Computed values

WC predicts that K2Li4BiAs (Pmm2, no. 25) (remark: doubtful: it includes the strain energy of another functional's geometry) has a mixing energy relative to KLi2As and KLi2Bi in the Pmmn structure of 11.03 meV per atom.